First-principles data

With r²SCAN on HSE06 geometries, we obtain for the Si_Al–Zr_Al center in wurtzite aluminium nitride (P6_3mc) (spin-1/2 center with charge +1 and roughly C1 symmetry) a total spin population on the Al atoms of 0.15 electrons, a total spin population on the N atoms of 0.24 electrons, a total spin population on the Si atoms of 0.01 electrons and a total spin population on the Zr atoms of 0.60 electrons.

With HSE06 hybrid DFT, we obtain for C on Al's site next to Ga on Al's site in α-Al2O3 (R-3c) (charge +2, spin 1/2, about C1 symmetry) a total spin population on the Al atoms of -0.02 electrons, a total spin population on the C atoms of 0.00 electrons, a total spin population on the Ga atoms of 0.00 electrons and a total spin population on the O atoms of 1.02 electrons.